First-principles data

## amorphous Sn80Si15In5 oxide
r2SCAN+rVV10 results
remark: a learned potential made the glass
mass per unit volume: 5.954 g/cm^3
E-modulus: 119 GPa
cation coordination number (mean): 5.60
average distance between bonded atoms: 2.025 angstrom
formation energy: -1.90 eV per atom